DFT-PBEsol predicts that monoclinic In3GaAl2AsP5 (space group Cm, monoclinic) has a formation enthalpy of -0.3 eV/atom.
LC-ωPBE predicts that GdInO3 (space group Pnma) has a calculated largest Eg near the Fermi energy of 9.590 eV, a calculated occupied-unoccupied gap of 9.590 eV and a largest atomic spin magnetic moment of 6.902 μB.
DFT (r2SCAN) gives a neutral Pd vacancy (V_Pd) (site 2 of 4) in tetragonal Ca2Pd9Bi (space group P4/mmm, tetragonal) (calculated in a cell of 24 atoms) an electronic DOS in a window of about ±0.4 eV centered on the Fermi energy of 0.537 states/eV per atom.
r2SCAN+D3(BJ)-ATM predicts that trigonal Ga2BP3 (space group P3m1, trigonal) has a calculated direct band gap of 1.179 eV.
DFT (r2SCAN) gives the (100) surface of Ba2ThS6 (space group P42/nmc) (5.5 Å film) a surface energy γ of 0.5 J m-2.
rVV10 predicts that a sheet of monoclinic CaSb2F12 (space group C2, monoclinic) (1L) has a cleavage energy of 0.2 J m-2.
DFT (r2SCAN) gives ScAlAs2S8 (space group P-4) an average electron effective mass of 0.72 m₀.
r2SCAN+SOC gives TaNb2 (space group I4/mmm) an electronic DOS in a window of about ±0.2 eV centered on the Fermi energy of 1.407 states/eV per atom and a ⟨vF⟩ of 4.680 10⁵ m/s.
DFT (r2SCAN) gives the (100) facet of monoclinic YInSe3 (space group P21/m, monoclinic) (13.9 Å slab) a surface energy γ of 0.2 J m-2.
DFT (r2SCAN) predicts that HfZr3Pt4Al2Bi2 (space group C2) has a volumetric mass density of 11.04 g/cm³, an average nearest-neighbor distance of 2.673 Å, an a-axis lattice constant of 8.985 Å, a lattice parameter b of 12.68 Å, a length of lattice vector c of 6.350 Å and an angle between the a and c axes of the conventional cell of 134.9 degrees.
DFT-PBEsol predicts that the (001) facet of monoclinic Ca2Ag3In2 (space group C2/m, monoclinic) (19.6 Å slab) has an electronic DOS in a window of about ±0.2 eV centered on the Fermi energy of 0.550 states/eV per atom.
DFT (LDA) gives a sheet of Mg2SeI2 (space group R-3m) (1 layer) a calculated band gap of 2.5 eV.
r2SCAN+rVV10 predicts that Ge substituting for Bi in Mg3Rh3Bi (space group R-3m) (1 in 4) has an electronic DOS in a window of about ±0.4 eV centered on the Fermi energy of 0.357 states/eV per atom.
DFT (r2SCAN) predicts that Re substituting for Al in V3Al (space group Pm-3n) (25% Re) has an electronic DOS in a window of about ±0.4 eV centered on the Fermi energy of 1.107 states/eV per atom.
hybrid DFT (HSE06) gives a neutral W vacancy (site 2 of 3) in Nb11W5 (space group Pm-3m) (32-atom cell, W-rich) (remark: doubtful: it includes the strain energy of another functional's geometry) an E_f of 3.7 eV.
DFT (r2SCAN) gives Ca2ZrPbO6 (space group R3) a ⟨ε∞⟩ of 4.541, a zero-frequency electronic refractive index (directional average) of 2.131 and a birefringence n∥ − n⊥ relative to the optic axis of -0.034.
DFT (r2SCAN) predicts that a neutral Zn vacancy (V_Zn) (site 1 of 3) in rhombohedral Cd3HgZn3S7 (space group R3m, rhombohedral) (calculated in a cell of 42 atoms) has a mean outward relaxation of the nearest neighbours around the defect of 0.071 Å and a largest host-atom relaxation distance of 0.256 Å.
vdW-DF-cx predicts that a neutral Pt vacancy (V_Pt) (site 1 of 2) in monoclinic HfTiPt2Se8 (space group P2/m, monoclinic) (24-atom host supercell, chemical potentials taken from the elemental phases) has an E_f of 3.2 eV.
DFT-PBEsol gives monoclinic Ag4Cd8Tl4S15Cl (space group Cm, monoclinic) (remark: doubtful) a largest atomic spin magnetic moment of 0.025 μB.
hybrid DFT (HSE06) predicts that the (100) facet of tetragonal Cs2CaI4 (space group I4/mmm, tetragonal) (6.0 Å slab) has a surface energy γ of 0.1 J m-2.
DFT (LDA) gives a sheet of monoclinic PdNb2S4Se2 (space group C2/m, monoclinic) (2 ML) an electronic DOS in a window of about ±0.2 eV centered on the Fermi energy of 0.180 states/eV per atom.
DFT-PBEsol predicts that Zn on the Al site (Zn_Al) (next to 6 Al, 1 Pt and 7 Rh) in monoclinic Rh5PtAl6 (space group C2/m, monoclinic) (1 of 18 replaced) has an electronic DOS in a window of about ±0.4 eV centered on the Fermi energy of 0.330 states/eV per atom.
r2SCAN+rVV10 predicts that NbCr2S6 (space group C2/m) has a total magnetic moment per atom of 0.6 μB/atom.
DFT-PBEsol gives inverse Heusler Fe2CoSi a volume per atom of 11 Å^3/atom.